Calculated properties

Within r²SCAN, rhombohedral intermetallic Sr2CdAl3 (R-3m) is found to have a magnetic moment of 0.00 μB per atom. monoclinic W2TcAsSe5 (Cm) was studied in HSE, where its calculated band gap equals 1.42 eV. double perovskite Cs2NaBiF6 was studied in r²SCAN, where its density equals 5.29 g/cm³, its energy above competing phases equals -18 meV/atom and its cohesive energy equals 3.86 eV/atom. Within HSE, rhombohedral FrGeCl3 (R3m) is found to have a calculated band gap of 2.62 eV. Within HSE, tetragonal Zn2SiO4 (I-42m) is found to have a calculated least direct gap of 5.18 eV. In the lab, Zn2SiO4 (willemite, R-3) shows a band gap of 5.4 eV. Within HSE, trigonal thallium vanadium oxide (Tl3V5O14) (P31m) is found to have a calculated least direct gap of 3.24 eV and a calculated band gap with spin-orbit coupling of 3.19 eV. Within rev-vdW-DF2, rhombohedral Bi2In2P2Se3 (R3m) is found to have a volume of 28.2 Å³ per atom. Within r2SCAN+rVV10, trigonal La3BN (P3m1) is found to have a volume of 25.4 Å³ per atom.